Calculations on Ag4CdHgSi2Se2Te6 (Cm, #8) with HSE06 yield a ΔH_mix relative to Ag2CdSiSeTe3 (P1) and Ag2HgSiSeTe3 (P1) of 0.242 meV/atom.